With ωB97M-V//r2SCAN+rVV10, we obtain for H2 adsorbed on a full inhibitor layer of bis(dimethylamino)dimethylsilane (bound by SiMe2(NMe2)2 + H* → SiC4H12N* + C2H7N; 2.3 per nm²) on hydroxylated m-ZrO2(-111), bridging OH coverage 4.5 nm⁻² (1.33 nm² supercell) (remark: r2SCAN+rVV10 missed its lab check on layers' densities and losses) a molecular ΔE_ads (negative for binding) of -0.20 eV. Calculations on MoO2Cl2 adsorbed on a full inhibitor layer of 3-hexyne (bound by hexyne → C6H9* + ½ H2; 3.2 per nm²), less one molecule per cell, on pristine Ru(0001) (1.57 nm² supercell) with optB88-vdW//r2SCAN+rVV10 (remark: not checked against measurements) yield a molecular ΔE_ads (negative for binding) of -0.63 eV. Calculations on MoO2Cl2 adsorbed on a full inhibitor layer of acetylacetone (enol) (bound by Hacac + NH2* → C5H7O2* + NH3; 3.4 per nm²), less one molecule per cell, on a-Si3N4 with 4.3 NH2/nm² and 4.3 NH/nm² (1.16 nm² supercell) with optB88-vdW//r2SCAN+rVV10 (remark: not checked against measurements; one patch of a glass that a learned potential made; the slab has a lower form) yield a molecular ΔE_ads (negative for binding) of -1.06 eV. With rev-vdW-DF2//r2SCAN+rVV10, we obtain for tetrakis(tert-butoxo)hafnium adsorbed on a full inhibitor layer of acetylacetone (enol) (bound by Hacac → C5H7O2* + ½ H2; 2.7 per nm²), less one molecule per cell, on pristine W(110) (1.48 nm² supercell) (remark: not checked against measurements; its electronic state is in doubt) a molecular ΔE_ads (negative for binding) of -0.88 eV. With r2SCAN+rVV10, we obtain for tricarbonyl(trimethylenemethane)ruthenium adsorbed on a full inhibitor layer of methanesulfonic acid (bound by MeSO3H + OH* → CH3SO3* + H2O; 3.4 per nm²), less one molecule per cell, on a-SiO2 with an OH site density of 4.1 sites/nm² (1.45 nm² supercell) (remark: not checked against measurements; one patch of a glass that a learned potential made; the slab has a lower form) a molecular ΔE_ads (negative for binding) of -0.83 eV. With rev-vdW-DF2//r2SCAN+rVV10, we obtain for tetrakis(dimethylamido)molybdenum adsorbed on a full inhibitor layer of butanethiol (bound by BuSH → C4H9S* + ½ H2; 5.9 per nm²), less one molecule per cell, on pristine Mo(110) (1.54 nm² supercell) (remark: not checked against measurements; its electronic state is in doubt) a molecular ΔE_ads (negative for binding) of -0.54 eV. With optB88-vdW//r2SCAN+rVV10, we obtain for HfCl4 adsorbed on a full inhibitor layer of pyridine (bound by pyridine → C5H4N* + H*; 3.8 per nm²), less one molecule per cell, on pristine C54-TiSi2(001) (1.57 nm² supercell) (remark: not checked against measurements; the slab has a lower form) a molecular ΔE_ads (negative for binding) of -1.12 eV. With ωB97M-V//r2SCAN+rVV10, we obtain for MoO2Cl2 adsorbed on a full inhibitor layer of butyl(dimethylamino)dimethylsilane (bound by SiMe2(nBu)(NMe2) + H* → SiC6H15* + C2H7N; 2.7 per nm²), less one molecule per cell, on a-Al2O3 with an OH site density of 7.2 sites/nm² (1.11 nm² supercell) (remark: not checked against measurements; includes a rearrangement of the surface; one patch of a glass that a learned potential made; the reference layer relaxed to a lower form; the slab has a lower form) a molecular ΔE_ads (negative for binding) of -1.07 eV.